Computed values

crystal & space group & system & theory & surface energy per unit area [J m-2] \\
\hline
(101̄0) Ti₃CN₂ surface & P3̄m1 & film thickness 7.9 Å & MACE-MPA-0 (machine-learned potential) & 3.18 \\